DFT results

The reaction O-SiMe3* + [AlMe2(OiPr)]2 → O-Al2Me3(OiPr)2* + SiMe4 (inhibitor's displacement; following O-H* + SiMe3(NMe2) → O-SiMe3* + HNMe2; the grafted Si is bonded to one O of the surface) on α-cristobalite SiO2(101) with single silanols (one OH per surface Si) at 4.9 per nm² (1.63 nm² supercell) was studied in r2SCAN+rVV10 (remark: not checked against measurements), where its energy barrier measured from the adsorbed state equals 2.96 eV, its transition state energy with respect to the isolated reactants equals 2.01 eV, its backward barrier from the adsorbed products equals 3.26 eV and its overall reaction barrier, maximum energy rise from any state to a subsequent state, including product desorption equals 2.96 eV.

Within HSE06, a carbon atom occupying an oxygen lattice site in wurtzite zinc(II) oxide (charge 0, spin 1, about C1 symmetry, nucleus: O with 4 Zn at 1.98 to 2.01 Å, 3.15 Å from the atom with the most spin) is found to have a smallest-magnitude principal value of the ¹⁷O hyperfine tensor of -8.46 MHz, an oxygen-17 hyperfine interaction tensor eigenvalue with the middle absolute value of -8.64 MHz, a ¹⁷O principal hyperfine coupling constant (largest in magnitude) of -20.5 MHz and a core correction A1c to the ¹⁷O Fermi-contact hyperfine coupling of 3.25 MHz.

The reaction BuPO3H2 → O2P(OH)Bu* + H* (by O-H scission; BuPO3H2 = butylphosphonic acid) on clean W(110) surface (1.13 nm² supercell, gas pressure 10 Pa) was studied in transition-state theory on optB88-vdW//r2SCAN+rVV10 (remark: r2SCAN+rVV10 missed its lab check on sticking probabilities), where its lg(k/s⁻¹) for the reaction starting from the adsorbed state, 250 °C equals 12.4, its log10 of the backward rate constant (s⁻¹) at 250 °C equals -3.5 and its log10 of the reaction probability at 250 °C equals 0.0.

Within r2SCAN ΔSCF on r2SCAN+rVV10 geometries, a Cl atom (in AlCl2; bonded to Al) of reacted AlCl3 (split into AlCl2 (on O and Zr) and Cl (on Zr)) on bare monoclinic ZrO2(-111) (coverage 0.75 per nm²) (remark: its lab check passed, but had no case like this; other products may be lower) is found to have an EB(Cl 2p3/2) (adsorbate-free surface E_vac = 0, calibrated to one experimental line) of 203.79 eV.

RuO4 adsorbed on a full inhibitor layer of HCOOH (bound by HCOOH + NH2* → CHO2* + NH3; 4.3 per nm²) on amorphous Si3N4 surface with 4.3 NH2 nm⁻² and 4.3 NH nm⁻² (1.16 nm² supercell, gas pressure 10 Pa) was studied in transition-state theory on r2SCAN+rVV10 (remark: not checked against measurements; one patch of a glass that a learned potential made; the slab has a lower form; with estimated vibrations), where its base-10 logarithm of the equilibrium fractional coverage of the intact adsorbate at 250 °C, without reactions equals -7.1.

Within r2SCAN-D4//ωB97X-D3(BJ), the gas-phase dissociative ionization e⁻ + RhCp(CO)(py) → RhCp(CO)⁺ + pyridine + 2 e⁻ (py: pyridine) (remark: not checked against measurements) is found to have a thermochemical threshold Eth(0 K) of 8.44 eV.

the reaction Ti(N(CH3)2)2* → Ti(N(CH3)2)* + N(CH3)2* on Si/Ti-terminated Ti5Si3(0001) was studied in rev-vdW-DF2 (remark: this method puts whole depositions too far uphill; the program warned about an electronic state), where its energy change of the surface reaction, each species adsorbed on its own equals -0.06 eV.

Within HSE06-D3//r2SCAN+rVV10, atomic Cl adsorbed on bare AlN(10-10) (coverage 1.08 per nm²) (remark: not checked against measurements) is found to have a binding energy to the surface (negative if bound) of -3.18 eV and an adsorption energy relative to ½ Cl2 of -1.87 eV.

Within BEEF-vdW on rev-vdW-DF2 geometries, an ordered monolayer of the carboxylic acid C13H26O2 (R-COOH → RCOO* + ½ H2, R = dodecyl) on unfunctionalized TiN(100) (2-molecule cell, 3.2 molecules/nm²) (remark: not checked against measurements) is found to have an energy of reaction per attached molecule starting from the unfunctionalised substrate and the gas (negative if downhill) of -2.82 eV and a work function of the bare surface of 3.14 eV.

*SiF4 → *SiF3 + *F over Mo(111) was studied in harmonic transition-state theory on optB88-vdW//rev-vdW-DF2 (remark: the same calculation in rev-vdW-DF2 missed its lab check on barriers; DFT didn't follow the whole path), where its base-10 logarithm of the forward reaction rate constant in s⁻¹ at 200 °C equals 11.4, its base-10 logarithm of the forward reaction rate constant in s⁻¹ at 300 °C equals 11.6, its base-10 logarithm of the forward reaction rate constant in s⁻¹ at 400 °C equals 11.7, its common logarithm of the rate constant of the back reaction in s⁻¹ per site, at 300 °C and unit coverages equals -0.7 and its log10 of the probability of reaction per surface impingement from the gas at 300 °C equals -0.3.

Within HSE06 on r2SCAN geometries, an O atom (neighbours Zn at 1.98 Å (which has 4 O), In at 2.18 Å (5 O), In at 2.23 Å (6 O), In at 2.29 Å (5 O); 2.73 Å from the defect) at an O vacancy holding one H (charge 0; as H on metal; the missing O was bonded to 2 In, 1 Ga and 1 Zn; nearest metals In at 2.0 Å, In at 2.0 Å, In at 2.6 Å, In at 3.3 Å and Ga at 3.5 Å) in a-InGaZnO (In:Ga:Zn = 5:1:3) (remark: not checked against measurements; a learned potential made the glass; the structure isn't a minimum in HSE06; it may ionize in a larger cell; this form is never the stable one in HSE06) is found to have an isotropic ¹⁷O hyperfine constant a_iso of -113 MHz, a ¹⁷O hyperfine principal value (smallest in magnitude) of -102 MHz, a ¹⁷O HFC tensor principal value of intermediate magnitude of -103 MHz and a principal ¹⁷O hyperfine coupling constant of largest magnitude of -134 MHz.

Within HSE06 (partly with r2SCAN force constants) + T-matrix and Boltzmann transport, a cobalt atom occupying an aluminum lattice site in α-aluminum oxide (isotropic average, with 1e20 neutral defects per cm³) (remark: the same calculation in r2SCAN missed its lab check) is found to have a κL at 200 K of 64.7 W/mK, a κL at 400 K of 24.5 W/mK and a κL at 600 K of 15.8 W/mK.

A substitutional germanium atom adjacent to a substitutional nitrogen atom in diamond cubic silicon (charge 0, spin 1/2, about C3v symmetry, nucleus: Si with 4 Si at 2.35 Å, 3.77 Å from the atom with the most spin, mean of 3 alike) was studied in r2SCAN on HSE06 geometries (remark: sensitive to the k-mesh), where its net spin within the atom's Voronoi cell equals 0.034 electrons.

A C atom (in C12H10Mo; bonded to H and 2 C, and to Ru of the surface) of reacted Mo(C6H6)2 (split into C12H10Mo (on Ru) and 2 × H (on Ru)) on clean Ru(0001) surface (at a coverage of 0.99/nm²) was studied in r2SCAN+rVV10 (remark: other products may be lower), where its internuclear distance of the carbon-hydrogen bond equals 1.11 Å, its lower end of the C–C bond-length range equals 1.44 Å, its longest C–C bond length equals 1.46 Å, its interatomic distance of the C-Ru bond (adsorbate to substrate) equals 2.17 Å and its vertical offset Δz from the highest non-H atom of the pre-adsorption surface equals 2.2 Å.

Within PW6B95-D3(BJ)//ωB97X-D3(BJ), the oxidative addition W(CO)5(g) + H2O(g) → WH(OH)(CO)5(g) (remark: the same calculation in ωB97M-V missed its lab check on transition metals' reaction enthalpies) is found to have an enthalpy change of the reaction at 298 K of -6.4 kJ/mol.

Within ωB97X-D3(BJ), gaseous SnCl2I2⁻ (doublet, anion of: dichlorodiiodotin) is found to have a charge on the Sn atom from Hirshfeld population analysis (HPA) of 0.27 e, a Hirshfeld charge on each Cl atom of -0.31 e, a Hirshfeld charge on each I atom of -0.33 e, a Hirshfeld spin population on the Sn atom of 0.29, an unpaired spin population on each chlorine from Hirshfeld analysis of 0.06 and an unpaired spin population on each iodine from Hirshfeld analysis of 0.29.